NbZn2Mg (P4/mmm) by PBEsol => direction-averaged ρλ 14.53 10⁻¹⁶ Ω m², ρ_0λ within the basal plane 15.13 10⁻¹⁶ Ω m², c-axis resistivity scaling figure of merit (ρ_0λ) 13.45 10⁻¹⁶ Ω m², polycrystalline Poisson's ratio ν (Hill average) 0.247, longitudinal wave velocity of the polycrystalline aggregate 5.545 km s⁻¹, transverse sound velocity v_t of the polycrystalline aggregate 3.212 km s⁻¹
TiAuAl (P-6m2) by PBEsol => direction-averaged ρλ 12.74 10⁻¹⁶ Ω m², ρ_0λ within the basal plane 19.27 10⁻¹⁶ Ω m², c-axis resistivity scaling figure of merit (ρ_0λ) 7.594 10⁻¹⁶ Ω m², polycrystalline Poisson's ratio ν (Hill average) 0.296, longitudinal wave velocity of the polycrystalline aggregate 4.990 km s⁻¹, transverse sound velocity v_t of the polycrystalline aggregate 2.684 km s⁻¹
TaCuZn2 (P4mm) by PBEsol => direction-averaged ρλ 9.793 10⁻¹⁶ Ω m², ρ_0λ within the basal plane 8.199 10⁻¹⁶ Ω m², c-axis resistivity scaling figure of merit (ρ_0λ) 16.02 10⁻¹⁶ Ω m², polycrystalline Poisson's ratio ν (Hill average) 0.306, longitudinal wave velocity of the polycrystalline aggregate 4.567 km s⁻¹, transverse sound velocity v_t of the polycrystalline aggregate 2.415 km s⁻¹
Ag3Cu (I4/mmm) by PBEsol => direction-averaged ρλ 8.114 10⁻¹⁶ Ω m², ρ_0λ within the basal plane 8.210 10⁻¹⁶ Ω m², c-axis resistivity scaling figure of merit (ρ_0λ) 7.928 10⁻¹⁶ Ω m², polycrystalline Poisson's ratio ν (Hill average) 0.381
Nb2GaP (R-3m) by PBEsol => direction-averaged ρλ 10.73 10⁻¹⁶ Ω m², ρ_0λ within the basal plane 11.31 10⁻¹⁶ Ω m², c-axis resistivity scaling figure of merit (ρ_0λ) 9.745 10⁻¹⁶ Ω m², polycrystalline Poisson's ratio ν (Hill average) 0.315, longitudinal wave velocity of the polycrystalline aggregate 5.756 km s⁻¹, transverse sound velocity v_t of the polycrystalline aggregate 2.993 km s⁻¹
Zr2TiGa (P4/mmm) by PBEsol => direction-averaged ρλ 12.55 10⁻¹⁶ Ω m², ρ_0λ within the basal plane 11.94 10⁻¹⁶ Ω m², c-axis resistivity scaling figure of merit (ρ_0λ) 13.96 10⁻¹⁶ Ω m², polycrystalline Poisson's ratio ν (Hill average) 0.278, longitudinal wave velocity of the polycrystalline aggregate 5.327 km s⁻¹, transverse sound velocity v_t of the polycrystalline aggregate 2.952 km s⁻¹
AuNi2In (I-4m2) by PBEsol => direction-averaged ρλ 9.975 10⁻¹⁶ Ω m², ρ_0λ within the basal plane 12.85 10⁻¹⁶ Ω m², c-axis resistivity scaling figure of merit (ρ_0λ) 6.894 10⁻¹⁶ Ω m², polycrystalline Poisson's ratio ν (Hill average) 0.386
ZrRuCoGa (F-43m) by PBEsol => direction-averaged ρλ 73.97 10⁻¹⁶ Ω m², polycrystalline Poisson's ratio ν (Hill average) 0.306, longitudinal wave velocity of the polycrystalline aggregate 5.845 km s⁻¹, transverse sound velocity v_t of the polycrystalline aggregate 3.092 km s⁻¹, Debye temperature Θ_D from the average sound velocity 424.4 K, mean carrier speed at the Fermi energy 3.444 10⁵ m/s
AgZrPd2 (P4/mmm) by PBEsol => direction-averaged ρλ 15.29 10⁻¹⁶ Ω m², ρ_0λ within the basal plane 13.34 10⁻¹⁶ Ω m², c-axis resistivity scaling figure of merit (ρ_0λ) 21.62 10⁻¹⁶ Ω m², polycrystalline Poisson's ratio ν (Hill average) 0.356
YPtAu2 (I4/mmm) by PBEsol => direction-averaged ρλ 15.51 10⁻¹⁶ Ω m², ρ_0λ within the basal plane 15.25 10⁻¹⁶ Ω m², c-axis resistivity scaling figure of merit (ρ_0λ) 16.05 10⁻¹⁶ Ω m², polycrystalline Poisson's ratio ν (Hill average) 0.386, longitudinal wave velocity of the polycrystalline aggregate 3.576 km s⁻¹, transverse sound velocity v_t of the polycrystalline aggregate 1.541 km s⁻¹
Y2AgCu (P4/mmm) by PBEsol => direction-averaged ρλ 12.13 10⁻¹⁶ Ω m², ρ_0λ within the basal plane 12.28 10⁻¹⁶ Ω m², c-axis resistivity scaling figure of merit (ρ_0λ) 11.85 10⁻¹⁶ Ω m², polycrystalline Poisson's ratio ν (Hill average) 0.322, longitudinal wave velocity of the polycrystalline aggregate 4.211 km s⁻¹, transverse sound velocity v_t of the polycrystalline aggregate 2.160 km s⁻¹
HfZn2Si (P4/mmm) by PBEsol => direction-averaged ρλ 11.66 10⁻¹⁶ Ω m², ρ_0λ within the basal plane 10.76 10⁻¹⁶ Ω m², c-axis resistivity scaling figure of merit (ρ_0λ) 13.98 10⁻¹⁶ Ω m², polycrystalline Poisson's ratio ν (Hill average) 0.261, longitudinal wave velocity of the polycrystalline aggregate 4.880 km s⁻¹, transverse sound velocity v_t of the polycrystalline aggregate 2.775 km s⁻¹